Calculated properties

1. tellurium grain boundary diffusion in fcc silver at the Σ9 (221)[1-10] symmetric tilt GB: r2SCAN (remark: this method missed its lab check) total activation energy for diffusion along [1-10] 0.56 eV, total activation energy for diffusion along [11-4] 0.64 eV
2. C diffusion along the Σ3 (111)[1-10] symmetric tilt grain boundary in fcc Rh: PBEsol (remark: the same calculation in r2SCAN missed its lab check) total activation energy for diffusion along [1-10] 1.58 eV, total activation energy for diffusion along [11-2] 1.58 eV, activation energy in the easiest direction minus the bulk value -0.24 eV, effective boundary activation energy with segregation, Qgb + E_seg, minus the bulk activation energy (lowest-Q direction) -0.24 eV
3. Cr diffusion along the Σ5(310)[001] STGB in fcc Au: PBEsol (remark: the same calculation in r2SCAN missed its lab check; may depend on the cell's width) total activation energy for diffusion along [001] 1.05 eV
4. N diffusion along the Σ5 (310)[001] symmetric tilt grain boundary in bcc Mo: RPBE (remark: the same calculation in r2SCAN missed its lab check) total activation energy for diffusion along [001] 1.03 eV, total activation energy for diffusion along [1-30] 1.12 eV, activation energy in the easiest direction minus the bulk value 0.34 eV, effective boundary activation energy with segregation, Qgb + E_seg, minus the bulk activation energy (lowest-Q direction) -1.35 eV
5. P diffusion along the Σ5(310)[001] STGB in fcc Cu: RPBE (remark: the same calculation in r2SCAN missed its lab check) total activation energy for diffusion along [001] 0.52 eV
6. Ti diffusion in bulk hcp Ru: PBEsol (remark: the same calculation in r2SCAN missed its lab check) Qd, including any defect formation 5.33 eV
7. Ni diffusion along the Σ5 (310)[001] symmetric tilt grain boundary in fcc Al: RPBE (remark: the same calculation in r2SCAN missed its lab check) total activation energy for diffusion along [001] 0.81 eV, total activation energy for diffusion along [1-30] 1.34 eV, activation energy in the easiest direction minus the bulk value -0.63 eV, effective boundary activation energy with segregation, Qgb + E_seg, minus the bulk activation energy (lowest-Q direction) -1.43 eV